First-principles data

Calculations on the reaction Hf(NO3)4 → Hf(NO3)3* + NO3* at a full inhibitor layer of aniline (bound by aniline + OH* → C6H6N* + H2O; 4.2 per nm²) on amorphous HfO2 with 6.7 OH per nm² (1.19 nm² cell) with HSE06-D3(BJ)//r2SCAN+rVV10 (remark: not checked against measurements; one patch of a glass that a learned potential made; other bonds change too) yield a reaction energy (from the separated reactants to the adsorbed products) of 1.69 eV.